Sc2Au in Pnma, (001) surface
functional: DFT-LDA
E$_{vac}$ − E$_F$: 3.30 eV

Sc2Au3 in I4/mmm, (110) surface
functional: DFT (r2SCAN)
E$_{vac}$ − E$_F$: 4.02 eV